With RPBE//rev-vdW-DF2, we obtain for IrCl3 on the Si-terminated IrSi(011) surface (axes b < a < c) with a precoverage of 19.1 Ir per nm² (surface cell area 1.57 nm²) (remark: the same calculation in rev-vdW-DF2 missed its lab check on clean surfaces; the surface itself rearranges; an adsorbed state may be short-lived; it may split as it lands) an adsorption energy (negative if bound) of -4.60 eV.